{"compound": "V_O defect in amorphous In-Ga oxide, In/Ga = 3/1", "system": "N = 180 atoms, sample 6, E_F − E_CBM = 0, with respect to ½O2", "method": "DD-PBE0", "remark": "a learned potential made the glass; not checked against measurements", "formation energy at the most stable site (charge +2) [eV]": 2.14, "formation energy at the most stable site (charge 0) [eV]": 2.21}